First-principles data

Formula & Space group & Case & Functional & Result \\
\hline
CuPt-ordered GaAlAs$_2$ & - & biaxial ε$_∥$ = +1%, (0001) plane & PET-MAD-S 1.6 (machine-learned potential) & E$_{strained}$ − E$_{unstrained}$ 2.224 meV atom⁻¹; average in-plane normal stress (+ tensile, − compressive) 1.505 GPa \\
trigonal In$_3$PAsSb & P3m1, trigonal & - & DFT-LDA & V/N 28.5 Å³/atom \\
gamma-germanium nitride & Fd$\bar{3}$m, cubic & - & PBE0@PBE & theoretical E$_g$ 3.82 eV \\
orthorhombic Ge$_2$SeTe & Pmn2$_1$, orthorhombic & - & DFT-LDA & formation energy -0.11 eV/atom \\